First-principles data

TS3 for Si–Ge bond cleavage in SiF3-Ge(GeH3)3 (SiGe cluster model) by aqueous HF2⁻, 3 further explicit waters, etchant at 1 mol/L, associative path; at this point: Si-Ge breaks | ωB97M-V/SMD//B3LYP-D4 (remark: the vibrations don't confirm a saddle) | Si-Ge WBO (bond to leaving group): 0.07 | central Si atomic charge (IAO): 2.07 e | IAO partial charge of the leaving germanium atom: -0.42 e
the second transition state in the aqueous oxidation of the Si-Ge bond of Si(OH)3-Ge(SiH3)3 (a cluster model of SiGe) by HO2⁻, 3 further explicit waters, etchant at 1 mol/L, multistep oxidation; at this point: Si-Ge breaks | ωB97M-V/SMD//B3LYP-D4 | Si-Ge WBO (bond to leaving group): 0.28 | central Si atomic charge (IAO): 1.82 e | IAO partial charge of the leaving germanium atom: -0.53 e
intermediate of Si-Ge bond oxidation by HO2⁻ in water, computed on the Si(GeH3)(OH)2-GeH3 cluster model of SiGe, 6 further explicit waters, etchant at 1 mol/L, multistep oxidation; at this point: adduct | ωB97M-V/SMD//B3LYP-D4 | Si-Ge WBO (bond to leaving group): 0.81 | central Si atomic charge (IAO): 1.27 e | IAO partial charge of the leaving germanium atom: 0.10 e
first transition structure for scission of the Si-Ge bond of Si(OH)3-Ge(GeH3)3, a molecular model of SiGe, by the F⁻ ion in water, 3 further explicit waters, etchant at 1 mol/L, associative path; at this point: Si-F forms | ωB97M-V/SMD//B3LYP-D4 | Si-Ge WBO (bond to leaving group): 0.83 | central Si atomic charge (IAO): 1.61 e | IAO partial charge of the leaving germanium atom: -0.23 e | WBI of the forming Si–F bond: 0.20
intermediate in the aqueous oxidation of the Si-Ge bond of Si(GeH3)2(OH)-GeH3 (a cluster model of SiGe) by peracetic acid with HF, 3 further explicit waters, etchant at 1 mol/L, its parts already together, multistep oxidation; at this point: adduct | ωB97M-V/SMD//B3LYP-D4 | Si-Ge WBO (bond to leaving group): 0.87 | central Si atomic charge (IAO): 0.83 e | IAO partial charge of the leaving germanium atom: 0.16 e
TS2 of H2O2-mediated oxidation of the Si-Ge bond in the Si(OH)F2-GeH3 cluster (SiGe model) in aqueous solution, 3 further explicit waters, etchant at 1 mol/L, multistep oxidation; at this point: Ge-O forms, Si-Ge breaks, O-O breaks and H transfer | ωB97M-V/SMD//B3LYP-D4 | Si-Ge WBO (bond to leaving group): 0.65 | central Si atomic charge (IAO): 1.75 e | IAO partial charge of the leaving germanium atom: 0.08 e
TS2 of H2SO5-mediated oxidation of the Si-Ge bond in the SiH(GeH3)(OH)-GeH3 cluster (SiGe model) in aqueous solution, 3 further explicit waters, etchant at 1 mol/L, its parts already together, multistep oxidation; at this point: H transfer | ωB97M-V/SMD//B3LYP-D4 | Si-Ge WBO (bond to leaving group): 0.97 | central Si atomic charge (IAO): 0.65 e | IAO partial charge of the leaving germanium atom: 0.22 e